Computed values

* bare α-quartz SiO2(0001), closed by siloxane bridges, etch step (*O)4Si + HF(g) + NH3(g) → (*O)3SiF + *OH + NH3(g) (HF breaking the Si-O back bond, with NH3 as the proton's relay), cell area 1.44 nm²: r2SCAN+rVV10 (remark: the saddle covers only part of the step; charges from the smooth valence density) Bader charge of the reacting Si atom at the transition state 3.26 e, Bader charge of the reacting O atom at the transition state -1.62 e, Bader charge of the reacting F atom at the transition state -0.80 e, Bader charge of the reacting N atom at the transition state -1.27 e